DFT results

Crystal  Symmetry  Case  Theory  Remark  Result
gaseous RhCp(chd)  -  name: (1,3-cyclohexadiene)(cyclopentadienyl)rhodium  ωB97M-V without VV10//ωB97X-D3(BJ)  -  permanent electric dipole moment 0.40 D
zinc-blende AlAs  F-43m  interstitial Ag, with the pure elements as reservoirs  rev-vdW-DF2 with HSE06 band edges  a lower state may be missing; not checked against measurements  defect formation energy at mid-gap 1.87 eV; ground-state defect charge for EF − EV = Eg/2 1 e
free-standing (101) slab of tetragonal (P42/nmc) HfO2 with 3 cation layers  -  3.6 × 3.6 × 5.2 Å cell setting, bare surfaces, lateral lattice parameters relaxed, areas from the unrelaxed slab  HSE06 on r2SCAN+rVV10 geometries  not checked against measurements; the film left that phase as it relaxed, and what it became depends on the search  slab energy in excess of the bulk crystal divided by the total area of both surfaces 0.927 J/m^2; E − E(bulk monoclinic P21/c) 585.9 meV per cation; magnitude of the vacuum potential step across the slab 0.00 eV
TiN  Fm-3m  randomly placed Cl atoms on N sites, 5.8 per 100 lattice sites, or 12% of the N sites, atoms at rest, averaged over directions  r2SCAN + Kubo-Greenwood on PBEsol geometries  not checked against measurements  residual electrical resistivity 56.8 μΩ-cm; residual electrical resistivity normalized by defect concentration 9.8 μΩ cm per % of sites
the reaction MoCl5* + B* → MoCl4* + BCl* on Mo(110)  -  -  harmonic transition-state theory on r2SCAN+rVV10//rev-vdW-DF2  the same calculation in rev-vdW-DF2 missed its lab check on barriers; a lower path, on which other bonds change too, may exist; only an estimate, as no saddle converged  log10 of the forward reaction rate per site in s⁻¹ at unit coverages and 200 °C 4.2; log10 of the forward reaction rate per site in s⁻¹ at unit coverages and 300 °C 5.8; log10 of the forward reaction rate per site in s⁻¹ at unit coverages and 400 °C 6.9; log₁₀(k_−1/s⁻¹), reverse step, per site with θ = 1 for each reacting adsorbate, T = 300 °C 0.9
HCl* → Cl* + H* on Rh(211)  -  -  optB88-vdW//rev-vdW-DF2  the same calculation in rev-vdW-DF2 missed its lab check; no saddle, as the path falls straight to the products; a reactant or product has no intact minimum  barrier along the proposed path, relative to the gas-phase reactant -0.46 eV
gas-phase reaction Mo(MeCp)(CO)2(NO) + Si(NH2)4 → Mo(NH2)(CO)2(NO) + Si(NH2)3(cyclo[C(CH3)CHCHCHCH])  -  second reactant: a molecular model of an amino group; surface modeled: silicon nitride  ωB97X-D3(BJ)  another of the model's groups binds in the highest saddle, which may lie too low  TS entropy at 298 K and 1 bar relative to separated reactants (singlet pathway, step 1 of 2) -224.4 J/(mol K); ZPE correction to the TS enthalpy relative to the isolated reactants (singlet surface, step 1 of 2) 13.3 kJ/mol
the gas-phase dissociation TeOF⁻ → TeO⁻ + F  -  -  ωB97M-V//ωB97X-D3(BJ)  not checked against measurements  D(0 K) 3.93 eV
bare tungsten(110)  -  H2 adsorbed, in-plane cell area 1.13 nm², pressure of the gas 10 Pa  transition-state theory on rev-vdW-DF2//r2SCAN+rVV10  this method missed its lab check on desorption; the adsorbed molecule has a nearly broken bond  log10 of the equilibrium fractional coverage by the intact molecule at 250 °C, ignoring reactions -5.9
bare Cu(111)  -  ordered monolayer of the carboxylic acid C13H26O2 (R-COOH → RCOO* + ½ H2, R = dodecyl), 4.55 molecules per nm², 1 per cell  rev-vdW-DF2  this kind of calculation missed its lab check; such tilts were far too large  tilt angle of the tails relative to the surface normal 37 degrees
a-InGaZnO4 model prepared by cooling at 3 K/ps  -  Ga atom (neighbours O at 1.83, 1.90, 1.95 and 2.05 Å; H at 1.70 Å; nearest metal Zn at 2.90 Å; 1.7 Å from the defect) at interstitial H (charge -1; as H on metal; nearest metals Ga at 1.7 Å, Zn at 1.9 Å, Ga at 2.4 Å, Ga at 2.6 Å and Ga at 3.2 Å)  r2SCAN ΔSCF  not checked against measurements; a learned potential made the glass; usually not the lowest form at this charge; without the cell's charged background, about 0.2 eV higher per unit of positive charge  ΔBE(Ga 2p) relative to the Ga mean in the defect-free film -0.24 eV
ferroelectric LN  -  substitutional zinc impurity at the lithium site (Zn_Li)  HSE06  a further charge may be stable; this method missed its lab check  highest thermodynamically stable charge state 1 e; lowest stable net charge 0.00 e
baddeleyite (zirconium dioxide)  -  oxygen–hydrogen defect pair (O_i–H_i), charge 0, spin 1/2, about C1 symmetry, nucleus: Zr with 8 O at 2.06 to 2.36 Å, 4.26 Å from the atom with the most spin  r2SCAN on HSE06 geometries  this charge is never the stable one; the isotropic part lacks core polarization; in a test radical the isotropic part was over 25% off the all-electron value  ⁹¹Zr anisotropic hyperfine coupling constant b (A∥ = a + 2b) -2.13 MHz
the gas-phase dissociative ionization e⁻ + SiMe2(OiPr) → SiMe(OiPr)⁺ + CH3 + 2 e⁻  -  -  ωB97M-V//ωB97X-D3(BJ)  not checked against measurements  thermochemical threshold at 0 K 9.82 eV
α-aluminum oxide  -  substitutional gadolinium impurity at the aluminum site (Gd_Al), neutral defects, 1 × 10²⁰ cm⁻³, directionally averaged  HSE06 (partly with r2SCAN force constants) + T-matrix and Boltzmann transport  the same calculation in r2SCAN missed its lab check; may not be converged in the phonon mesh  lattice contribution to thermal conductivity at 300 K including boundary scattering with Lb = 20 nm 10.3 W m-1 K-1; lattice contribution to thermal conductivity at 300 K including boundary scattering with Lb = 100 nm 15.0 W m-1 K-1; lattice contribution to thermal conductivity at 300 K including boundary scattering with Lb = 1000 nm 20.3 W m-1 K-1
4H-SiC (P63mc) with Ga on 6.25% of the Si sites (3.0×10²¹ cm⁻³)  -  periodic array of neutral dopants, site beside 4 C (hexagonal), at the undoped r2SCAN lattice, site symmetry 3m  r2SCAN  not checked against measurements; another form is close in energy, and other methods may prefer it  average Ga nearest-neighbor distance 1.987 angstrom; shortest Ga nearest-neighbor distance 1.973 angstrom; maximum nearest-neighbour distance of Ga 1.991 angstrom; Ga off-center displacement 0.03 angstrom; mean undoped-host bond length at the substitution site 1.888 angstrom; average relative lattice constant change expected on relaxing the supercell 0.417 %